First-principles data

Formula & Space group & Case & Functional & Remark & Result \\
\hline
Si0.5Ge0.5(100)-(2×1), with one H on each dimer atom, after adsorbing 3.3 HCl per nm² & - & 1.23 nm² cell & r2SCAN+rVV10 & a rebuilt layer, which a real surface needn't reach; one random arrangement of the alloy & average Bader atomic charge before the modification, for lifted surface Si bonded to 3 of the added Cl 0.76 e \\
2H-MoSe$_{2}$ & P6$_{3}$/mmc & $\mathrm{K_{Mo}}$ center & r2SCAN+rVV10 & this charge state isn't settled & Q$_{Bader}$(K), q = -3 0.61 e \\
4H-SiC(11$\bar{2}$0) surface covered with nitrided SiO$_{2}$ & - & C atom (bonded to 1 C at 1.63 Å and 3 Si at 1.91 to 1.95 Å; bonded to the added C; 3.6 Å into the 4H-SiC from the interface) at C on Si's site (charge 0; 2.3 Å into the 4H-SiC from the interface) in a stack & PBEsol ΔSCF on HSE06 geometries & atoms' shifts narrowly missed their lab check; one small model of the interface & C 1s binding energy shift with respect to the same atom without the defect 0.66 eV; initial-state contribution to the C 1s core-level shift relative to the same atom without the defect 0.76 eV; contribution of final-state screening to the carbon 1s XPS shift compared with the same atom without the defect -0.10 eV \\
clean Si(001)-(2×1) apart from the reaction site & - & reaction SiHCl2* → SiHCl* + Cl* (decomposition of an adsorbed fragment; the group's Cl moves to a surface Si atom that is three or more bonds from its site, and its Si atom bonds to a surface Si atom that is two bonds from its site) at the two atoms of one dimer (Si-SiHCl2 and Si-H), 2.36 nm² supercell & r2SCAN+rVV10 & not checked against measurements; the reference surface relaxed to a lower form & reaction energy into the product at the optimal site identified -0.81 eV \\
wurtzite GaN & P6$_{3}$mc & $\mathrm{N_{i}}$-$\mathrm{Fe_{Ga}}$ pair, charge +2, spin 2, about C1 symmetry, nucleus: Ga with 4 N at 1.93 to 1.97 Å, 3.19 Å from the atom with the most spin & PBEsol on HSE06 geometries & may be spin-contaminated & C$_{Q}$(⁶⁹Ga) 7.69 MHz; spin-up minus spin-down electron count in the atom's Voronoi cell 0.012 electrons \\
a parallel bilayer of CdI2-type ZnBr2 on GaSe in AbbA BcA stacking & - & sites lettered from the bottom, anions in capitals, strained to a common lattice & DFT (LDA) & not checked against measurements & van der Waals gap (distance between facing atomic planes) 3.146 angstrom; potential step (top vacuum minus bottom vacuum) 77.8 mV; rigid-layer shear (C) mode frequency 13.7 1/cm; interlayer breathing frequency ω$_{LB}$ in the rigid-layer model 26.9 1/cm \\
Ru & P6$_{3}$/mmc & $\mathrm{K_{Ru}}$ center & PBEsol on r2SCAN geometries & not checked against measurements & K defect formation energy (reference: elemental bulk K) 6.63 eV \\
HCN on Pt(111) & - & - & optB88-vdW//rev-vdW-DF2 & the same calculation in rev-vdW-DF2 missed its lab check on binding energies & harmonic Gibbs free energy of adsorption at 10 Pa and 200 °C 0.15 eV; harmonic Gibbs free energy of adsorption at 10 Pa and 300 °C 0.39 eV; harmonic Gibbs free energy of adsorption at 10 Pa and 400 °C 0.64 eV \\
(Sr, Zr) co-doped layered hexagonal GaN with 4.17% Sr and 4.17% Zr on the cation sites, layers held flat & - & 0 GPa, Ga$_{44}$Sr$_{2}$Zr$_{2}$N$_{48}$ quasirandom supercell, single configuration & HSE06 on r2SCAN+rVV10 geometries & not checked against measurements & valence band offset relative to the wurtzite phase (anion-aligned) 0.32 eV; CBM relative to wurtzite CBM (aligned at the anions) -0.05 eV \\
the gas-phase abstraction GeH4 + F → GeH3 + HF & - & - & PW6B95-D3(BJ)//ωB97X-D3(BJ) & - & ΔH$_{rxn}$ at 298 K -203.6 kJ/mol \\
stepped Ag(100) surface with a single Zr adatom at a close-packed step & - & - & transition-state theory on PBEsol with r2SCAN+rVV10's prefactor & the same calculation in r2SCAN+rVV10 missed its lab check on barriers; the adatom is metastable, as it's lower once it enters or rearranges the surface; functionals disagree on its spin & hopping rate per path for step descent at 25 °C 1.9e-10 s⁻¹; hopping rate per path for step descent at 100 °C 5.9e-06 s⁻¹; hopping rate per path for step descent at 250 °C 0.77 s⁻¹; hopping rate per path for step descent at 400 °C 530 s⁻¹ \\
dissociation of adsorbed SiH$_{2}$Cl$_{2}$ into SiH$_{2}$Cl* and Cl* on Si-terminated Mo$_{3}$Si(110) bearing 3.0 CO per nm² & - & supercell area of 1.35 nm² & harmonic transition-state theory on rev-vdW-DF2 & this method missed its lab check on clean surfaces' barriers; an adsorbed state may be short-lived; it may split as it lands & lg(k$_{fwd}$/s⁻¹) at 200 °C 9.2; lg(k$_{fwd}$/s⁻¹) at 300 °C 9.8; lg(k$_{fwd}$/s⁻¹) at 400 °C 10.2 \\
Cu-site Ge at the symmetric tilt grain boundary with (112) boundary plane and [1$\bar{1}$0] tilt axis in θ-CuAl$_{2}$ & - & 1 solute atom per 0.83 nm² & DFT (r2SCAN) & not checked against measurements; a lower, rearranged form isn't counted; the fracture surfaces are metastable & ΔW$_{sep}$ per solute atom (Rice-Wang), solute at the most stable site of either fracture surface, negative for embrittlement -1.23 eV; ΔW$_{sep}$ (solute at its lowest-energy fracture-surface site) -0.24 J/m^2; solute segregation energy to the free surface of CuAl$_{2}$, substitutional bulk reference, most favourable site on either fracture surface (negative favours segregation) -1.27 eV \\
substitutional Zr on the Ni site 4.4 Å below the Ni-terminated δ-Ni$_{2}$Si(100) surface & - & b < a < c setting & RPBE on rescaled rev-vdW-DF2 geometries & the same calculation in rev-vdW-DF2 missed its lab check on pure metals; the clean slab may be magnetic & reaction energy for substituting Zr for Ni, consuming solid Zr and forming ferromagnetic solid Ni 0.50 eV \\
the reaction Ni(CH2CHCH2)(Cp)* → Ni(CH2CHCH2)* + (Cp)* on Al-terminated NiAl(100) & - & - & RPBE//rev-vdW-DF2 & - & activation energy from the adsorbed reactant 0.02 eV; transition-state energy referenced to the vapor-phase reactant -1.89 eV \\
Co(iPr-amd)2 adsorbed on Si-terminated CoSi2(111) precovered with 6.1 H per nm² & - & 1.49 nm² cell, iPr-amd: N,N'-diisopropylacetamidinate & RPBE//rev-vdW-DF2 & the same calculation in rev-vdW-DF2 missed its lab check on clean surfaces; may be bound too weakly, as this method favours another spin & adsorption energy (negative values indicate binding) 1.62 eV; ΔΔE_ads vs. clean surface (positive = weaker binding) 0.75 eV \\
amorphous In-Ga-Zn oxide (In:Ga:Zn = 1:2:1) & - & O atom (bonded to 2 In and 1 Ga; 2.97 Å from the defect) at interstitial H (charge -1; as a hydroxyl; nearest metals Ga at 2.4 Å, Ga at 2.5 Å, In at 3.1 Å, Ga at 3.3 Å and Ga at 3.3 Å) & DFT (r2SCAN) & such values missed their lab check; a learned potential made the glass; metals trap two of the electrons, and in HSE06 such forms are almost never as stable as charge +1; includes a lasting rearrangement of the glass & electric quadrupole coupling constant C_Q of the O-17 nucleus 5.37 MHz; asymmetry parameter of the nuclear quadrupole interaction 0.48 \\
InP & F$\bar{4}$3m & Mn substituting for In at the P core of the Lomer edge dislocation, Burgers vector 1/2⟨110⟩, line along ⟨110⟩, glide plane (001), core structure: 5/7 ring, one defect per 16.7 Å of line & HSE06 on r2SCAN geometries & the same calculation in r2SCAN missed its lab check in Si; includes the potential of a charged line, which depends on the cell; the crystal between the cell's cores is strongly sheared & E$_{b}$ to the dislocation (q = -1, E$_{b}$ > 0 attractive) 0.52 eV \\
Nb4N3 & I4/mmm & Os on Nb's site, the lowest of the inequivalent sites, rich limits set by the pure elements or spontaneous vacancies, ignoring other compounds & DFT (r2SCAN) & not checked against measurements & Os impurity formation energy in the Nb-rich limit, referenced to bulk Os 2.97 eV; Os impurity formation energy in the N-rich limit, referenced to bulk Os 1.34 eV \\
hydroxylated monoclinic HfO2(-111), with 2.3 terminal OH, 2.3 bridging OH and 2.3 H2O per nm² & - & one impact of a neutral 50 eV Ar atom, incident along the normal, aimed at a point 0.1 Å from the highest Hf atom, on a line that passes 1.78 Å from O 1.0 Å below the top and 0.10 Å from Hf 2.1 Å below the top, slab at 0 K, depths below the host's highest atom, negative above it & r2SCAN molecular dynamics & the pseudopotentials make the closest collision's repulsion too high; one trajectory, not a mean & depth of the incident particle at 0.8 fs -2.30 angstrom; depth of the incident particle at 5 fs -1.65 angstrom; depth of the incident particle at 9.2 fs -1.01 angstrom; depth of the incident particle at 13.4 fs -0.36 angstrom; depth of the incident particle at 17.6 fs 0.27 angstrom; depth of the incident particle at 23.1 fs 0.78 angstrom \\
underdense amorphous InGaZnO$_{4}$ of density 4.75 g/cm³ & - & hydroxyl's O at interstitial H (charge -1; with two electrons trapped on metals) & LAK ΔSCF on r2SCAN geometries & a learned potential made the glass; without the cell's charged background, about 0.2 eV higher per unit of positive charge; some sites may ionize in a larger cell; some sites aren't minima in HSE06; some sites include a lasting rearrangement of the glass; most sites are probably less stable than at charge +1 & mean O 1s binding-energy shift of the 7 sites coordinated by 1 In and 1 Zn, referenced to the mean for O in the defect-free film 0.74 eV; mean O 1s binding-energy shift of the 4 sites coordinated by 1 In and 2 Zn, referenced to the mean for O in the defect-free film 1.66 eV \\
Ag diffusion along the Σ9 (221)[1$\bar{1}$0] STGB in fcc Rh & - & - & RPBE & the same calculation in r2SCAN missed its lab check & vacancy-mediated migration barrier of substitutional Ag on Rh sites along [1$\bar{1}$0], as an Ag–vacancy pair 1.50 eV; vacancy-mediated migration barrier of substitutional Ag on Rh sites along [11$\bar{4}$], as an Ag–vacancy pair 1.78 eV; Ag interstitial(cy) migration barrier along [1$\bar{1}$0] 1.15 eV; Ag interstitial(cy) migration barrier along [11$\bar{4}$] 1.47 eV \\
ZnTe & F-43m & Sn on Zn's site, net spin 1 μB at charge +1 and 0 μB at charge 0 & DFT (r2SCAN) & such energies were too low in their lab check & vertical emission energy for recombination of a conduction band electron with the defect in charge state +1 0.76 eV; vertical optical transition energy for electron ionization at q = 0 1.24 eV; photon energy of vertical emission on hole capture at charge 0, if radiative 0.56 eV; vertical absorption energy for exciting a valence band electron to the defect at charge +1 1.04 eV \\
amorphous multicomponent oxide with In, Ga and Zn cations in a mole ratio of 1:3:2 & - & Ga atom (bonded to 4 O; 3.31 Å from the defect) at an O vacancy holding one H (charge +1; as H on metal; the missing O was bonded to 2 In, 1 Ga and 1 Zn; nearest metals In at 2.0 Å, Zn at 2.1 Å, In at 2.4 Å, Ga at 3.0 Å and Ga at 3.3 Å) & DFT (r2SCAN) & such values missed their lab check; a learned potential made the glass & ⁷¹Ga quadrupolar coupling constant C_Q -14.7 MHz; asymmetry parameter of the nuclear quadrupole interaction 0.02 \\